DFT results

InGaZnO₄ (amorphous, low density, 4.75 g/cm³), Zn atom (neighbours O at 1.92, 1.92, 1.99 and 2.08 Å; nearest metal Ga at 3.04 Å; 3.24 Å from the defect) at interstitial H (charge 0; as H on metal; nearest metals Zn at 1.6 Å, In at 2.1 Å, Zn at 3.2 Å, In at 3.5 Å and Ga at 3.6 Å) / LAK on r²SCAN geometries (remark: a learned potential made the glass; the structure isn't a minimum in HSE06; the isotropic part lacks core polarization; this form is never the stable one in HSE06) / isotropic ⁶⁷Zn hyperfine coupling -8.5 MHz / principal ⁶⁷Zn hyperfine value (smallest in size) -6.5 MHz / principal ⁶⁷Zn hyperfine value (middle in size) -7.7 MHz / principal ⁶⁷Zn hyperfine value (largest in size) -11.4 MHz